Calculated properties

Within DFT (r2SCAN), Li3FeSi2O7 in P63 is found to have a net spin moment of 0.13 Bohr magnetons per atom. Within DFT (r2SCAN), hexagonal YRh3B2 in P6/mmm, hexagonal is found to have a net spin moment of 0.00 Bohr magnetons per atom. trigonal HgPdSeO6 in P-31c, trigonal was studied in r²SCAN+rVV10, where its net spin moment equals 0.00 Bohr magnetons per atom. Within hybrid DFT (HSE06), orthorhombic zinc silicon nitride in Pna21, orthorhombic is found to have a net spin moment of 0.00 Bohr magnetons per atom. Sc4TiN5 in I4/mmm was studied in DFT (r2SCAN), where its net spin moment equals 0.00 Bohr magnetons per atom. Within r²SCAN+U, triclinic Sc7V9O24 in P1, triclinic (remark: the magnetic order is undecided) is found to have a net spin moment of 0.45 Bohr magnetons per atom. Within DFT (r2SCAN), trigonal ordered Hf0.5Ti1.5C in P-3m1, trigonal is found to have a net spin moment of 0.00 Bohr magnetons per atom. Within r²SCAN0, tetragonal LiSiBO4 in I-4, tetragonal is found to have a net spin moment of 0.00 Bohr magnetons per atom.